First-principles data

Compound & Space group & Case & Theory & Remark & Result \\
\hline
MgNb₂Ir₂(100) surface & P4/mbm & t_film = 3.8 Å & PBEsol+DMFT & - & maximum long-time d-shell magnetic moment in the paramagnetic phase 0.246 μB; largest instantaneous d-shell magnetic moment 1.737 μB; quasi-particle mass in units of the bare band mass 1.123 \\
PuPd2Si2 & I4/mmm & - & TASK & not the ground state & D(E) averaged from about 0.2 eV below to about 0.2 eV above EF 1.120 states/eV per atom; spin polarization near the Fermi level 46.14 %; maximum atom-resolved spin moment 5.238 μB \\
SrPt3Si2 & P63/mmc & - & DFT-r2SCAN & - & D(E) averaged from about 0.4 eV below to about 0.4 eV above EF 0.347 states/eV per atom \\
Mg5GaSn & P4/mmm & In substituting for Ga, 1 in 8 & AM05 & doubtful & D(E) averaged from about 0.4 eV below to about 0.4 eV above EF 0.293 states/eV per atom \\
NbIrIn(101̄0) surface & P6̄2m & t_film = 13.3 Å & PET-OMat-S (machine-learned potential) & - & surface energy 1.73 J m-2 \\
IrRh₃ & Pm3̄m & Au at the Rh position (AuRh), on 1 of 24 sublattice sites & r2SCAN+rVV10 & - & D(E) averaged from about 0.4 eV below to about 0.4 eV above EF 1.218 states/eV per atom \\
Mg₄SnGe₃N₈ & P1 & - & DFT-r2SCAN & - & average volume per atom 12.3 Å³ per atom \\
CdHg₂Te₃ & P3m1 & neutral Cd vacancy (VCd) (site 1 of 2), 36-atom host supercell & DFT-r2SCAN & - & average outward breathing displacement of the defect's nearest neighbours -0.235 Å; maximum host-atom displacement 0.320 Å \\
Sr₃Ca₄Zn(110) surface & P4/mmm & t_film = 11.0 Å & DFT (LDA) & doubtful: it includes the strain energy of another functional's geometry & surface energy 0.68 J m-2 \\
MgY₂S₃(110) surface & I4/mmm & t_film = 10.7 Å & DFT-HSE06 & - & electron work function 2.20 eV \\
Ag₃Cu & P6̄m2 & - & EAM (force field) & - & modulus of rigidity (Hill average) 36.16 GPa; Young's modulus (Voigt–Reuss–Hill average) 98.38 GPa; elastic stiffness constant C11 174.6 GPa; elastic stiffness constant C12 101.4 GPa; elastic stiffness constant C13 80.74 GPa; elastic stiffness constant C33 181.5 GPa \\
GaO(010) surface & Immm & t_film = 7.9 Å & DFT-HSE06 & - & calculated energy gap 3.22 eV \\
Y₄SnC₂Bi & P6̄m2 & - & DFT-r2SCAN & - & average volume per atom 22.7 Å³ per atom \\
TiTe4 & P4/mcc & (110) surface, 9.1 Å film & DFT-PBEsol & - & electron affinity (EA) 4.39 eV \\
Mg2NiAg & Fm-3m & (110) surface, 8.9 Å film & DFT-PBEsol & - & surface energy 1.11 J m-2 \\
SnSTe & Imma & neutral Sn vacancy (VSn) (6-fold site), 36-atom supercell, referenced to the pure elements & DFT-r2SCAN & - & E_f 2.04 eV \\